{"compound": "CaLaAuZn", "space_group": "F-43m", "method": "r2SCAN", "density of states within about 0.2 eV of the Fermi level [states/eV per atom]": 0.658, "mean Fermi velocity [10⁵ m/s]": 4.359}
{"compound": "RuB", "space_group": "P-6m2", "method": "PBEsol", "density of states within about 0.4 eV of the Fermi level [states/eV per atom]": 0.298}
{"compound": "Sr2Pt4GaAl3", "space_group": "C222", "system": "La substituting for Sr, 1 in 6", "method": "r2SCAN", "density of states within about 0.4 eV of the Fermi level [states/eV per atom]": 0.476}
{"compound": "RuIn3", "space_group": "P42/mnm", "system": "(100) surface, 10.5 Å film", "method": "vdW-DF2", "calculated band gap [eV]": 0.0}
{"compound": "Nb2Co3Ag", "space_group": "Ama2", "method": "r2SCAN", "formation energy [eV per atom]": 0.3}
{"compound": "Hf3N", "space_group": "R-3c", "method": "r2SCAN", "volume [Å³ per atom]": 17}
{"compound": "IrNiGe2", "space_group": "Pmc21", "method": "r2SCAN", "formation energy [eV per atom]": -0.3}
{"compound": "C15 TiCo2", "space_group": "Fd-3m", "system": "Ti-site Y, on 1 of 8 sublattice sites", "method": "SOGGA", "substitution energy [eV]": 0.9}
{"compound": "Cu8In", "space_group": "I4/mmm", "system": "(100) slab, 11.6 Å thick layer", "method": "PBEsol", "surface energy [J/m²]": 1.7}
{"compound": "Au3TaSeS3", "space_group": "R3m", "method": "PBEsol", "volume [Å³ per atom]": 26}
{"compound": "La4RuZn2", "space_group": "C2/m", "method": "r²SCAN+rVV10", "calculated band gap [eV]": 0.0}
{"compound": "Zn5Se2Te3", "space_group": "Imm2", "system": "(100) surface, 4.2 Å film", "method": "r²SCAN+D4+SOC", "remark": "doubtful: it includes the strain energy of another functional's geometry", "surface energy [J/m²]": 0.4}